First-principles data

a free-standing (101) film of 8 cation layers cut from polar orthorhombic (Pca21) HfO2 (polar axis c, with 1 × (O added as a peroxide) on each face per 36 Å² cell) was studied in r2SCAN+rVV10 (remark: not checked against measurements; it may have no barrier to the lower form; only metastable), where its ⟨M–O⟩ bond length of 2-coordinated O at the positive polar (P⁺) termination equals 1.96 Å, its average q_Bader of O bound to 2 cations (P+ face) equals -1.21 e, its ⟨M–O⟩ bond length of 3-coordinated O at the positive polar (P⁺) termination equals 2.10 Å, its average q_Bader of O bound to 3 cations (P+ face) equals -1.30 e, its mean bond length of peroxide O bound to 1 cation (at the polarization's positive face) equals 2.01 Å and its mean Bader charge of peroxide O bound to 1 cation (at the polarization's positive face) equals -0.59 e.